Computed values

orthorhombic HfTiV2Si4 (Pmmm) by PET-MAD-S 1.6 (machine-learned potential) => lowest optical phonon at the zone centre (negative if imaginary) -69.66 cm⁻¹
tetragonal WSiC2 (I-42d) by GGA-PBEsol => lowest optical phonon at the zone centre (negative if imaginary) -56.45 cm⁻¹
monoclinic In2GaAlP4 (Cm), (001) biaxial strain, ε = -2% by GGA-PBEsol => lowest optical phonon at the zone centre (negative if imaginary) 51.22 cm⁻¹
pyrite-type MgTe2 (Pa-3), -0.75% biaxial strain in the (111) plane by LDA => lowest optical phonon at the zone centre (negative if imaginary) 52.86 cm⁻¹
cubic bismuth(III) chloride (Pm-3m), (001) biaxial strain, ε = +1% by GGA-PBEsol (remark: doubtful) => lowest optical phonon at the zone centre (negative if imaginary) -69.19 cm⁻¹
orthorhombic zirconium orthogermanate (P21212) by SevenNet-0 (machine-learned potential) => lowest optical phonon at the zone centre (negative if imaginary) 128.0 cm⁻¹
tetragonal Ga2AlP3 (I-4m2) by GGA-PBE => lowest optical phonon at the zone centre (negative if imaginary) 96.42 cm⁻¹, mean electronic relative permittivity 9.734, long-wavelength refractive index (mean over directions) 3.120
rhombohedral potassium yttrium tetrafluoride (R-3m) by PET-MAD-S 1.6 (machine-learned potential) => lowest optical phonon at the zone centre (negative if imaginary) 92.19 cm⁻¹
LiNbO3-type magnesium metastannate, uniaxial [0001] strain of -3%, laterally clamped by GGA-PBE (remark: doubtful) => lowest optical phonon at the zone centre (negative if imaginary) 191.7 cm⁻¹
trigonal MgZnO2 (P3m1), +2% biaxial (0001) strain at constant perpendicular cell length by GGA-PBE => lowest optical phonon at the zone centre (negative if imaginary) 133.8 cm⁻¹, mean electronic relative permittivity 3.847
zircon-type BNbO4 by SevenNet-l3i5 (machine-learned potential) => lowest optical phonon at the zone centre (negative if imaginary) 141.9 cm⁻¹
Sb2Se2Te, freestanding sheet by LDA => lowest optical phonon at the zone centre (negative if imaginary) 51.04 cm⁻¹